Computed values

| Formula | Case | Theory | Remark | Harmonic wavenumber [cm-1] |
|---|---|---|---|---|
| α-cristobalite SiO2(101) with 4.9 single silanols per nm² | band of the symmetric N-C stretch of CH3 bonded to N (the lower in wavenumber of 2 such; one mode per cell) at the reacting site after the step Hf-O-H* + SiH(NMe2)3 → Hf-O-SiH(NMe2)2* + HNMe2 (earlier: HfCl4 binds at O-H and loses Cl as HCl, then H2O replaces the grafted group's Cl with OH, releasing HCl (three times)), 1.6 nm² cell | r2SCAN+rVV10 | such values missed their lab check in r2SCAN+rVV10; the product may have lower forms | 956 |